DFT results

Within DD-PBE0 on HSE06 geometries, the Ru_Sn defect in rutile SnO2 (charge +1, spin 3/2, about D2h symmetry, nucleus: Sn with 6 O at 2.04 to 2.12 Å, 3.2 Å from the atom with the most spin, mean of 2 alike) (remark: the isotropic part lacks core polarization) is found to have an isotropic ¹¹⁹Sn hyperfine coupling constant A_iso of -131 MHz and an anisotropic ¹¹⁹Sn hyperfine coupling constant b (A∥ = a + 2b) of -6.06 MHz.